Simulation summary

1. HfIn2Zn [I-4m2]: DFT (PBEsol) formation energy per atom -0.07 eV atom⁻¹
2. LuSbI6 [C2, no. 5]: DFT-LDA (remark: doubtful: it includes the strain energy of another functional's geometry) formation energy per atom -1.20 eV atom⁻¹